## Ac3Cu2AlO9 in P-3m1
DFT-r2SCAN results
magnetization M: 0.00 μB/atom

## Pt$_{4}$HfYSi$_{2}$ in Amm2, No. 38
DFT-r2SCAN results
electron occupation of the 4d subshell per yttrium atom: 2.3
band center ε_4d − E$_{F}$ of occupied Y states: -3.32 eV
electron occupation of the 5d subshell per hafnium atom: 2.9
band center ε_5d − E$_{F}$ of occupied Hf states: -3.16 eV
electron occupation of the 5d subshell per platinum atom: 8.9
band center ε_5d − E$_{F}$ of occupied Pt states: -4.18 eV

## TlCrF3 in P4/mbm
r2SCAN+U results
magnitude of the Cr spin magnetic moment with spin-orbit coupling: 3.09 Bohr magnetons

## In$_{4}$PtNiSr$_{2}$ in Amm2, No. 38
DFT-r2SCAN results
C$_{abs}$/V of a small sphere in water (400–700 nm): 18 μm²/μm³
C$_{abs}$/V of a small sphere in water (700–1350 nm): 6.5 μm²/μm³